Calculated properties

PBEsol run on Si: silicon with 1 Cu and 1 Li added, in charge state +1, structure 62d8dd finished: energy from the start = -1.46 eV